InB$_3$N$_4$ [Cm]
functional: SevenNet-l3i5 (machine-learned potential)
lowest ω$_{opt}$(Γ) (< 0 if imaginary): 132.8 1/cm